Computed values

r²SCAN+D4 gives a sheet of InGaS2 (two layers, parallel, S over a hollow) (remark: doubtful) an electron affinity of 4.08 eV.
PET-MAD-S 1.6 (machine-learned potential) gives trigonal Cd4BiAsCl2 [P3m1] ((1+1) SL) an elastic constant C44 of 7.32 GPa.
DFT (PBEsol) gives monoclinic ordered In0.5Ga0.25Al0.25As0.5P0.5 [Pm] ((2+2) SL) a density of 4.661 g/cm³, a mean distance to the nearest neighbour of 2.443 Å, a lattice constant a of 5.772 Å, a lattice constant b of 4.074 Å, a lattice constant c of 8.152 Å and a β of the conventional cell of 90.02 °.
DFT (PBEsol) predicts that a freestanding sheet of zirconium chloride (ZrCl) (two monolayers stacked with a 180° twist, chlorine above chlorine) (remark: doubtful) has a density of states within about 0.2 eV of the Fermi level of 0.251 states/eV per atom.